Sn₇GeS₂Se₄Te₂ (space group I4mm)
functional: rMS-RPBEl
remark: doubtful: it includes the strain energy of another functional's geometry
E_mix (ref. Sn₄SSe₂Te and Ge₄SSe₂Te, both P4mm): 9.817 meV atom⁻¹